Calculated properties

According to HISS, a W vacancy near the amorphous HfO2/monolayer WS2 interface (3.1 Å into the 2D WS2 monolayer from interface 2, 6 S nearest neighbours) (remark: one site in one model; includes a wider rearrangement of the stack; not converged with the cell's size; the same calculation in HSE06 missed its lab check) has an energy separation from the monolayer WS2 VBM up to the (+3/+2) transition level of 0.40 eV.